Calculated properties

Q: What does r²SCAN give for an O atom (bonded to 2 Ga and 1 Zn; 2.74 Å from the defect) at interstitial H (charge -1; as a hydroxyl; nearest metals Zn at 2.5 Å, In at 2.8 Å, Ga at 2.9 Å, In at 2.9 Å and Ga at 3.5 Å) in reduced-density amorphous InGaZnO4 (ρ = 4.75 g cm⁻³) (remark: such values missed their lab check; a learned potential made the glass; it may ionize in a larger cell; metals trap two of the electrons, and in HSE06 such forms are almost never as stable as charge +1; includes a lasting rearrangement of the glass)?
A: The ¹⁷O QCC (C_Q) is 5.41 MHz and the electric-field-gradient (EFG) asymmetry η is 0.44.